Simulation summary

Compound  System  Method  Remark  Mean phonon-defect scattering rate at 2 THz (force-constant perturbation only) [ns⁻¹]  Mean phonon-defect scattering rate at 3 THz (force-constant perturbation only) [ns⁻¹]  Mean phonon-defect scattering rate at 4 THz (force-constant perturbation only) [ns⁻¹]  Mean phonon-defect scattering rate at 6 THz (force-constant perturbation only) [ns⁻¹]  Mean phonon-defect scattering rate at 8 THz (force-constant perturbation only) [ns⁻¹]  Mean phonon-defect scattering rate at 12 THz (force-constant perturbation only) [ns⁻¹]
3C-carborundum  substitutional Ta on the C site, 1×10²⁰ cm⁻³ defects in the +3 charge state, Ta displaced on relaxation into an interstitial–vacancy-like pair, without phonon–carrier scattering  PBEsol (partly with r2SCAN force constants) + T-matrix and Boltzmann transport  the same calculation in r2SCAN missed its lab check on dopants that give free carriers; the defect's scattering is probably a little low  0.81  5.4  29  250  200  230